## monoclinic Ni₂Fe₂W (C2/m)
DFT (r2SCAN) results
sizes of spin moments (with spin-orbit coupling, W): 0.48 μB
sizes of spin moments (with spin-orbit coupling, Fe): 2.66 μB
sizes of spin moments (with spin-orbit coupling, Ni): 0.37 μB
net spin moment (with spin-orbit coupling): 5.23 μB per formula unit

## rhombohedral ordered Rb₀.₅K₀.₅Ti₂P₃O₁₂ (R-3)
DFT (r2SCAN) results
energy above hull: 0.0 meV/atom
cohesive energy: 5.81 eV/atom
density: 3.14 g/cm³

## RhV3O9 (C2/c)
DFT (r2SCAN) results
mean Bader basin volume (Rh): 11.3 Å³
mean Bader basin volume (V): 7.8 Å³
mean Bader basin volume (O): 16.8 Å³

## monoclinic Nd₃Si₂S₈I (C2/c)
DFT (r2SCAN) results
mean Bader charge (Nd): 2.01 e
mean Bader charge (Si): 2.73 e
mean Bader charge (S): -1.36 e
mean Bader charge (I): -0.61 e

## triclinic C₂H₃KN₈O₂ (P-1)
r2SCAN+rVV10 results
shear modulus: 13.0 GPa
Young's modulus: 33.6 GPa
Poisson ratio: 0.29
density: 2.06 g/cm³
hydrostatic bulk modulus: 21.8 GPa
universal anisotropy index: 4.3

## KCuUSe3 (Cmcm)
r2SCAN+rVV10 results
density: 6.14 g/cm³

## triclinic C₂₆H₂₈CoN₂O₁₀ (P-1)
r2SCAN+rVV10 results
field gradient Vzz (N): -7.37 ×10²¹ V/m²
field gradient's asymmetry (N): 0.19
quadrupole coupling size (N): 3.64 MHz
highest NQR line (N): 2.91 MHz
field gradient Vzz (Co): -28.6 ×10²¹ V/m²
field gradient's asymmetry (Co): 0.03

## monoclinic Sr₃SbAs (P2₁/c)
r2SCAN+rVV10 results
electron mass (at 2° from [101]): 0.21 m_e
electron mass (along [10−1]): 0.23 m_e
electron mass (along b): 0.39 m_e